Simulation summary

A neutral Al vacancy in LiAlO2 (space group I41/amd) (40-atom cell) was studied in revTPSS, where its calculated max. energy gap near EF equals 6.104 eV and its calculated occupied-unoccupied gap equals 0.000 eV.
Within HSE, CsLaPbF6 (space group P3) is found to have a calculated max. energy gap near EF of 6.629 eV and a calculated occupied-unoccupied gap of 6.629 eV.
V_O⁰ (site 1 of 2) in kononovite (MgNaSO4F) (supercell size: 32 atoms) was studied in LAK, where its calculated max. energy gap near EF equals 5.628 eV and its calculated occupied-unoccupied gap equals 5.628 eV.
Cd6S2SeTe3 (space group Cm, no. 8) was studied in LDA, where its calculated max. energy gap near EF equals 0.211 eV and its calculated occupied-unoccupied gap equals 0.211 eV.
Sb substituting for Se in a sheet of CrSeBr (1 in 12) was studied in HSE, where its calculated max. energy gap near EF equals 0.752 eV, its calculated occupied-unoccupied gap equals 0.752 eV, its net spin magnetic moment per cell equals 37 μB and its maximum spin magnetic moment on a single atom equals 3.326 μB.
Within r2SCAN+rVV10, Sb_Se (5-fold site) in manganese selenide (space group Amm2, no. 38) (substitution level 1/12) is found to have a calculated max. energy gap near EF of 0.526 eV and a calculated occupied-unoccupied gap of 0.000 eV. Measurements on undoped MnSe (NaCl type, Fm-3m) find a band gap of 2.5 eV.
Mo2Nb2O11 (space group R-3m, no. 166) was studied in LDA, where its calculated max. energy gap near EF equals 2.132 eV and its calculated occupied-unoccupied gap equals 2.132 eV.
Within PBEsol0, Na substituting for Li in Li6UO6 (space group R-3m) (16.7% Na) is found to have a calculated max. energy gap near EF of 4.979 eV and a calculated occupied-unoccupied gap of 4.979 eV.